Computed values

| formula | space group | system | experiment | method | E_vac − E_CBM [eV] |
|---|---|---|---|---|---|
| boron nitride | Fmm2, no. 42 | two-dimensional crystal, 3 layers | BN (cubic, F-43m): electron affinity = -0.3 eV | LDA | 2.3 |
| As2Se2S | - | two-dimensional crystal | - | GGA-PBE | 3.7 |
| wurtzite ZnS | P63mc | (10-10) surface, 9.8 Å film | ZnS (phase not stated): electron affinity = 3.9 eV (300 K) | HSE06@PBE | 3.3 |
| ordered AlP0.2As0.8 | Cm, no. 8 | (010) facet, 8.0 Å film | - | GGA-PBEsol | 4.4 |
| PdPtSe2S2 | - | two-dimensional crystal | - | RPBE | 3.9 |
| beta-silicon nitride | - | (0001) facet, 7.3 Å film | Si3N4 (amorphous): electron affinity = 2 eV | HSEsol | 3.5 |
| Hg2SeTe | R3m | (11-20) surface, 9.1 Å film | - | GGA-PBEsol | 4.5 |
| ordered Cd0.5Zn0.5Te | Pmn2_1, no. 31 | (100) facet, 4.5 Å film | - | r²SCAN | 3.0 |